Simulation summary

PET-OMat-S (machine-learned potential) predicts that NbP2 (C2/m) has an E_form of -0.6 eV atom⁻¹.
OFR2 gives HfPdSi (P-62m) (remark: doubtful: it includes the strain energy of another functional's geometry) an E_form of -0.9 eV atom⁻¹.
DFT-HSE06 predicts that BaPdGe (P213) (remark: doubtful: it includes the strain energy of another functional's geometry) has an E_form of -0.9 eV atom⁻¹.
SevenNet-l3i5 (machine-learned potential) gives ScBiSe3 (P21/m) an E_form of -1.0 eV atom⁻¹.
DFT (LDA) predicts that the magnesium silver fluoride Mg2AgF5 (Cmcm, no. 63) has an E_form of -3.1 eV atom⁻¹.
DFT-PBEsol gives PoGa2Se4 (I4/m, no. 87) an E_form of -0.4 eV atom⁻¹.
DFT (LDA) predicts that Zr5NbPt2 intermetallic (P-4m2, no. 115) (remark: doubtful: it includes the strain energy of another functional's geometry) has an E_form of -0.6 eV atom⁻¹.
MACE-MPA-0 (machine-learned potential) gives ordered YAgSe0.75S0.25Te (Pm, no. 6) an E_form of -1.1 eV atom⁻¹.
DFT-r2SCAN gives InGa6P4Sb3 (Cm, no. 8) an E_form of -0.3 eV atom⁻¹.
RPA@r2SCAN predicts that WB4 (tungsten tetraboride) (Immm, no. 71) has an E_form of -0.1 eV atom⁻¹.
DFT-r2SCAN gives the barium indium oxide Ba4InO (I4_1/a, no. 88) an E_form of -1.1 eV atom⁻¹.
DFT-PBEsol gives TiAgAl2 intermetallic (I-4m2, no. 119) an E_form of -0.2 eV atom⁻¹.
PET-MAD-S 1.6 (machine-learned potential) gives Na5AuBrCl3 (Cm, no. 8) an E_form of -1.6 eV atom⁻¹.
DFT-PBEsol predicts that MgSc2Au2 intermetallic (P4/mbm, no. 127) has an E_form of -0.7 eV atom⁻¹.
MACE-MPA-0 (machine-learned potential) gives NbNi2Al5 intermetallic (I4/mmm, no. 139) an E_form of -0.5 eV atom⁻¹.
rVV10 predicts that Y2GeCl2 (R-3m, no. 166) has an E_form of -1.8 eV atom⁻¹.
SOGGA gives the manganese tantalum sulfide MnTa2S6 (C2/m, no. 12) (remark: doubtful: it includes the strain energy of another functional's geometry) an E_form of -0.9 eV atom⁻¹.
r2SCAN+rVV10 predicts that PtNi5 intermetallic (P4/mmm, no. 123) has an E_form of 0.0 eV atom⁻¹.
GAM gives the strontium molybdenum fluoride SrMoF6 (R-3, no. 148) (remark: doubtful: it includes the strain energy of another functional's geometry) an E_form of -3.0 eV atom⁻¹.
SevenNet-0 (machine-learned potential) predicts that RbMgAgTe2 (I-4m2) has an E_form of -0.8 eV atom⁻¹.
PET-OMat-S (machine-learned potential) predicts that NbSi2C3 (Imm2, no. 44) has an E_form of 0.1 eV atom⁻¹.
MACE-MPA-0 (machine-learned potential) gives Sr2CaAs2O8 (R-3m, no. 166) an E_form of -2.4 eV atom⁻¹.
r2SCAN+SOC gives the barium gold aluminum germanide Ba2Au4AlGe3 (P-4m2, no. 115) (remark: doubtful: it includes the strain energy of another functional's geometry) an E_form of -0.6 eV atom⁻¹.
MS-PBEl gives the barium palladium tin antimonide BaPd2SnSb (P4/nmm, no. 129) (remark: doubtful: it includes the strain energy of another functional's geometry) an E_form of -0.8 eV atom⁻¹.